Computed values

Calculations on a neutral O vacancy defect (Vac_O) (next to 3 Mg and 1 Zn) in MgZn2O3 (P21, #4) (24-site supercell, all Δμ = 0 relative to the elemental phases) with PBE yield an energy of formation of 5.33 eV.